Calculated properties

* amorphous InZnO_x (In/Zn = 1/5), Zn atom (bonded to 4 O; 2.39 Å from the defect) at two interstitial H from a split H2 (charge 0; as one H on metal and a hydroxyl; the metals nearest to either H are Zn at 1.7 Å, Zn at 1.7 Å, Zn at 2.3 Å, Zn at 2.4 Å and Zn at 2.6 Å): DFT-r2SCAN (remark: such values missed their lab check; a learned potential made the glass) quadrupole coupling C_Q of ⁶⁷Zn 19.2 MHz, field-gradient asymmetry η 0.13
* Nb [Im3̄m], vacancy-assisted diffusion of substitutional Cr on Nb sites, path: the lowest for long-range travel: DFT-PBEsol (remark: this method makes the host too soft in shear; an unconfirmed saddle; this method missed its lab check) slope of the migration barrier with tensile biaxial strain in the (110) plane (minimum over orientations) -67 meV/%, slope of the migration barrier with tensile biaxial strain in the (110) plane (maximum over orientations) 35 meV/%, slope of the migration barrier with tensile strain under uniaxial stress along [100] -10 meV/%
* α-Al₂O₃, Mg dopant on an Al site adjacent to a Ge dopant on an Al site, charge -1, spin 1/2, about C3 symmetry, nucleus: Ge with 6 O at 2.02 to 2.04 Å, part of the defect and with the most spin: DFT-HSE06 (remark: this charge is never the stable one) quadrupole coupling eQVzz/h of ⁷³Ge 6.25 MHz, field-gradient asymmetry η 0.00, net spin on the atom (in its Voronoi cell) 0.404 electrons, net s spin on the atom (in its PAW sphere) 0.420 electrons, net p spin on the atom (in its PAW sphere) 0.015 electrons, net d spin on the atom (in its PAW sphere) -0.002 electrons
* rutile GeO2 (P42/mnm) with Mo on 4.17% of the Ge sites (1.5×10²¹ cm⁻³), periodic array of neutral dopants, at the undoped r2SCAN lattice, no spin-orbit coupling: HSE06 on r2SCAN geometries (remark: not checked against measurements) calculated mean energy of the lowest majority-spin Mo d level in the gap (above the valence band edge) 0.97 eV, calculated bottom of the lowest majority-spin Mo d level in the gap (above the valence band edge) 0.97 eV, calculated top of the lowest majority-spin Mo d level in the gap (above the valence band edge) 0.97 eV, filling of the lowest majority-spin Mo d level in the gap 100 %, share on Mo of the lowest majority-spin Mo d level in the gap 78 %